Simulation summary

compound & symmetry & case & functional & remark & result & observed \\
\hline
Ca₄AsSbO & No. 107 & -0.8% biaxial strain in the (100) plane & HSE06 & - & cell parameter along the c axis 16.03 Å; calculated density 3.671 g/cm3; average nearest-neighbor distance 2.612 Å; shortest bond length from Sb to its first coordination sphere 3.159 Å; largest Sb–ligand distance in the first coordination shell 3.314 Å; strain along the (100) plane normal 0.386 % & - \\
Sc₂CoIn & No. 123 & -1.5% biaxial strain in the (100) plane & r2SCAN & - & cell parameter along the c axis 6.998 Å; calculated density 5.844 g/cm3; average nearest-neighbor distance 2.830 Å; shortest bond length from Sc to its first coordination sphere 2.752 Å; largest Sc–ligand distance in the first coordination shell 3.316 Å; strain along the (100) plane normal 1.172 % & - \\
YRh₂NiB & No. 123 & -2% uniaxial strain along [100] & r2SCAN & - & cell parameter along the c axis 3.993 Å; calculated density 8.797 g/cm3; average nearest-neighbor distance 2.201 Å; shortest bond length from Y to its first coordination sphere 2.860 Å; largest Y–ligand distance in the first coordination shell 2.935 Å; average strain perpendicular to the loading direction 0.538 % & - \\
CsLaTe2 & R3m & +2.4% uniaxial strain along [11-20] & HSE06 & - & cell parameter along the c axis 26.91 Å; calculated density 4.944 g/cm3; average nearest-neighbor distance 3.394 Å; shortest bond length from Cs to its first coordination sphere 3.834 Å; largest Cs–ligand distance in the first coordination shell 3.929 Å; average strain perpendicular to the loading direction -0.654 % & - \\
Ga₅Al₂As₄Sb₃ & No. 160 & -1.5% biaxial strain in the (10-10) plane & r2SCAN & - & cell parameter along the c axis 70.28 Å; calculated density 5.082 g/cm3; average nearest-neighbor distance 2.485 Å; shortest bond length from Al to its first coordination sphere 2.436 Å; largest Al–ligand distance in the first coordination shell 2.642 Å; strain along the (101̄0) plane normal 0.940 % & - \\
LaCoNiP₂ & No. 119 & - & r2SCAN & doubtful: two programs disagree under PBEsol & cell parameter along the c axis 11.13 Å & - \\
platinum monosulfide & No. 131 & -0.5% uniaxial strain along [100] & HSE06 & - & cell parameter along the c axis 6.070 Å; calculated density 10.15 g/cm3; average nearest-neighbor distance 2.315 Å; shortest bond length from Pt to its first coordination sphere 2.314 Å; largest Pt–ligand distance in the first coordination shell 2.317 Å; average strain perpendicular to the loading direction 0.104 % & unstrained PtS (cooperite, P42/mmc): density 10.254 g/cm³ (298 K, X-ray diffraction); unstrained PtS (tetragonal, P42/mmc): a = 3.48, c = 6.11 Å (X-ray diffraction) \\
LiMgLaPd₂ & No. 119 & -0.8% uniaxial strain along [100] & r2SCAN & - & cell parameter along the c axis 12.71 Å; calculated density 6.241 g/cm3; average nearest-neighbor distance 2.786 Å; shortest bond length from La to its first coordination sphere 3.143 Å; largest La–ligand distance in the first coordination shell 3.144 Å; average strain perpendicular to the loading direction 0.268 % & - \\